Simulation summary

| Formula | Case | Theory | Remark | O 1s core-level binding energy (CLBE, from the surface's pre-adsorption vacuum level, aligned to one measured peak) [eV] | O 1s CLS relative to the substrate component [eV] | Initial-state component of the O 1s binding energy shift with respect to the substrate line [eV] | Final-state term of ΔEB(O 1s) relative to the substrate peak [eV] |
|---|---|---|---|---|---|---|---|
| aminated monoclinic HfO2(001), with 3.8 bridging NH2 and 3.8 bridging OH per nm² | surface O atom (bonded to 2 Hf, and to Mo of the adsorbate; accepting an H bond from O; 0.4 Å below the adsorbate-free surface's top heavy atom) beside intact adsorbed MoO2Cl2, coverage 0.95 per nm² | r²SCAN ΔSCF on r²SCAN+rVV10 geometries | its lab check passed, but had no case like this; the surface is metastable, as it has a lower form | 535.32 | 0.61 | 0.62 | -0.01 |